Computed values

a-HfO2 slab with 6.7 surface OH per nm², reaction MoOF4 → MoOF3* + F*, 1.19 nm² cell by r2SCAN+rVV10 (remark: one patch of a glass that a learned potential made; other bonds change too) => QTAIM charge of the reacting Hf atom at the transition state 2.76 e, QTAIM charge of the reacting O atom at the transition state -1.12 e, QTAIM charge of the reacting Mo atom at the transition state 2.93 e, QTAIM charge of the reacting F atom at the transition state -0.76 e